Simulation summary

## non-crystalline Si3N4 with 4.3 surface NH2 and 4.3 surface NH per square nanometer, reaction [CH3O3S]* + MoCl5 → Cl* + [CH3O3S]MoCl4 at a full inhibitor layer of methanesulfonic acid (bound by MeSO3H + NH2* → CH3SO3* + NH3; 3.4 per nm²), less one molecule per cell,, 1.16 nm² periodic slab model
r2SCAN+rVV10 results
remark: not checked against measurements; from a constrained structure, not a true saddle; its edge-sharing tetrahedra may be unusually reactive; one patch of a glass that a learned potential made; the slab has a lower form
transition-state energy (relative to the separated reactants): 2.02 eV
activation barrier (from the adsorbed state): 3.12 eV

## reaction MoCp(CO)2(NO)* + O* → Mo(cyclo[CCHCHCHCH])(CO)2(NO)* + OH* on Mo(321)
RPBE//rev-vdW-DF2 results
activation barrier from the separately adsorbed reactants: 2.12 eV

## amorphous In-Ga-Zn oxide (In:Ga:Zn = 2:1:3), In atom (neighbours O at 2.07, 2.12, 2.24, 2.25, 2.28 and 2.34 Å; nearest metal Zn at 3.00 Å; 3.44 Å from the defect) at interstitial H (charge 0; as H on metal; nearest metals Zn at 1.7 Å, Zn at 1.7 Å, Zn at 2.6 Å, Zn at 2.8 Å and Zn at 3.1 Å)
r2SCAN results
remark: a learned potential made the glass; this form is never the stable one in HSE06
net s spin on the atom (in its PAW sphere): -0.001 electrons
net p spin on the atom (in its PAW sphere): -0.001 electrons
net d spin on the atom (in its PAW sphere): 0.000 electrons

## 4H-SiC (P63mc), H–N defect pair (H_i–N_C), 4H polytype, charge 0, on the C site with 4 Si at 1.89 Å, atom: N with 4 Si at 1.84 to 1.93 Å, part of the defect
HSE06 ΔSCF on r2SCAN geometries results
remark: such values missed their lab check
core-level N 1s binding-energy shift (relative to N on C's site at charge +1): -0.83 eV

## amorphous solid Pd2Si, melt-and-quench method
PBEsol results
remark: a learned potential made the glass
shortest distance from Si to the nearest Si: 2.41 Å
shortest distance from Si to the nearest Pd: 2.29 Å
shortest distance from Pd to the nearest Pd: 2.62 Å

## antipolar Pbca phase of Hf0.5Zr0.5O2 with 3.12% of the cations replaced by Al, another 3.12% by Ga and 1.56% of the O atoms removed for charge compensation, zero pressure, one Hf15Zr15AlGaO63 SQS
r2SCAN+rVV10 results
remark: not checked against measurements
shortest edge of the pseudocubic cell: 5.001 Å
middle edge of the pseudocubic cell: 5.061 Å
longest edge of the pseudocubic cell: 5.215 Å

## Si (Fd-3m), fully relaxed (001)[100] shear deformation
RPBE results
remark: the same calculation in r2SCAN missed its lab check; in r2SCAN an instability sets in before the peak
ideal shear strength (first peak of the true stress): 12.9 GPa

## GaCl3 adsorbate on a clean TiN(100) substrate, coverage 0.86 × 10¹⁴ cm⁻², molecular state
r2SCAN+rVV10 results
remark: this method missed its lab check; partly dissociated, with a bond stretched by over 18%; counts from the monomer, though the vapour can be largely dimers; at best metastable, as a reacted form is lower in r2SCAN+rVV10
adsorption energy (negative if bound): -3.26 eV

## wurtzite-structure Al0.67Sc0.33N with 12.5% of its cation sites occupied by Gd, zero pressure, one Al26Sc16Gd6N48 SQS
LDA results
static permittivity perpendicular to c (at fixed strain): 10.98
static permittivity along c (at fixed strain): 15.82

## alpha-quartz SiO2 (P3221), interstitial Au, net spin 0 μB at charge +1 and 1 μB at charge 0
r2SCAN results
remark: one charge is never the lowest (negative U); such values missed their lab check
relaxation energy (charge +1, from the geometry of charge 0): 1.74 eV
Huang Rhys factor (charge +1, from the geometry of charge 0): 80
effective phonon energy (charge +1, along the +1/0 configuration coordinate): 18 meV
relaxation energy (charge 0, from the geometry of charge +1): 1.86 eV
Huang Rhys factor (charge 0, from the geometry of charge +1): 100
effective phonon energy (charge 0, along the +1/0 configuration coordinate): 15 meV

## isolated neutral As–Sn diatomic system, lowest electronic state found, relative to the separated-atom limit
scalar-relativistic LDA results
remark: not checked against measurements
interaction energy (2.2 Å apart): -3.478 eV

## slab model of the monoclinic ZrO2 (100) surface (P21/c, free-standing, 6 cation layers), H2O adsorbed on both faces, 1 per 28 Å² on each
LDA on r2SCAN+rVV10 geometries results
remark: not checked against measurements
energy relative to the bulk monoclinic (P21/c) phase and free H2O at 0 K: 182.7 meV per cation

## rutile SnO2 (P42/mnm), vacancy–N defect pair (V_O–N_O), in the lowest-energy configuration along its migration path
r2SCAN results
remark: a rival form or path lies close; not checked against measurements
lowest principal value of the elastic dipole (positive if it expands the crystal) (charge +1, Fermi level at the valence band top): -1.8 eV
middle principal value of the elastic dipole (positive if it expands the crystal) (charge +1, Fermi level at the valence band top): 6.7 eV
highest principal value of the elastic dipole (positive if it expands the crystal) (charge +1, Fermi level at the valence band top): 8.2 eV

## ZrO2 (polar orthorhombic Pca2₁) doped with Sr on 3.12% of the cation sublattice and charge-balanced by vacancies on 1.56% of O sites, Zr31SrO63 SQS supercell, one configuration, matched to the polar phase's (111) plane at -2% biaxial strain, own lowest-energy orientation
r2SCAN+rVV10 results
remark: not checked against measurements
shortest edge of the pseudocubic cell: 5.030 Å
middle edge of the pseudocubic cell: 5.072 Å
longest edge of the pseudocubic cell: 5.237 Å

## bare Co(0001), reaction [C6H5N]H* + MoO2Cl2 → [C6H5N]MoO2Cl* + HCl at a full inhibitor layer of aniline (bound by aniline → C6H6N* + ½ H2; 2.0 per nm²), 1.47 nm² cell, gas at 10 Pa
transition-state theory on rev-vdW-DF2//r2SCAN+rVV10 results
remark: not checked against measurements; from a constrained structure, not a true saddle; the separated products may be too high; with estimated vibrations
log10 of the net rate per site in s⁻¹, ignoring competing reactions (250 °C): 4.1
log10 of the net rate per site in s⁻¹, ignoring competing reactions (400 °C): 3.5
log10 of the net rate per site in s⁻¹, ignoring competing reactions (550 °C): 2.9

## V2N (P-31m), diffusion of interstitial H, at the top of the highest barrier on the 3D diffusion pathway, 4 V and 3 N neighboring H
r2SCAN results
remark: rough, from a coarse k-mesh
relaxation volume: 2.4 Å³

## gaseous Ag(OtBu)
ωB97M-V//PBE0-D3(BJ) results
ground-state spin multiplicity: 1

## BN (F-43m), substitutional Mo on the B site (Mo_B)
HSE06 results
highest stable charge: 2 e
lowest stable charge: -1 e

## clean AlN(10-10), surface Al atom (bonded to 3 N, and to Cl of the adsorbate; level with the adsorbate-free surface's top heavy atom) beside reacted MoO2Cl2 (split into ClMoO2 (on Al and N) and Cl (on Al)), adsorbed at an areal density of 1.08/nm²
r2SCAN on r2SCAN+rVV10 geometries results
remark: other products may be lower
Bader charge of Al (ground state): 2.40 e
Bader charge of Al (with the core hole, counting its charge): 2.65 e

## SiH4 adsorbed on graphite(0001), coverage 0.77 × 10¹⁴ cm⁻², molecular state
RPBE-D3//r2SCAN+rVV10 results
remark: not checked against measurements
adsorption energy (negative if bound): -0.22 eV

## La2TeI2 (R-3m), after r2SCAN structural relaxation
PBEsol results
remark: without dispersion, so weakly bound layers or chains may lie too far apart
product ρλ of resistivity and mean free path (constant mean free path, along a): 23.9 ×10⁻¹⁶ Ω m²
product ρλ of resistivity and mean free path (constant mean free path, along c): 6120 ×10⁻¹⁶ Ω m²
product ρλ of resistivity and mean free path (constant mean free path, from the conductivity's mean over directions): 35.8 ×10⁻¹⁶ Ω m²

## decomposition of adsorbed CHC to adsorbed CH and adsorbed atomic carbon on the Ni(111) surface
harmonic transition-state theory on rev-vdW-DF2 results
remark: this method missed its lab check on barriers
log10 of the forward rate constant in s⁻¹ (200 °C): -0.6
log10 of the forward rate constant in s⁻¹ (300 °C): 1.7
log10 of the forward rate constant in s⁻¹ (400 °C): 3.4
log10 of the backward rate constant in s⁻¹ (300 °C, per site at unit coverages): 5.6

## loss of neutral NH2 from gas-phase Co(NH2)⁺ to give Co⁺
ωB97M-V//ωB97X-D3(BJ) results
remark: not checked against measurements
dissociation energy at 0 K: 2.92 eV

## gaseous AsCl2(SH)
PBE0-D3(BJ) results
dipole moment: 2.23 D
HOMO energy: -7.91 eV
calculated HOMO-LUMO gap: 6.14 eV
zero-point energy: 31.7 kJ/mol
standard entropy at 298 K: 354 J/(mol K)
harmonic wavenumber of the strongest infrared band: 379 cm-1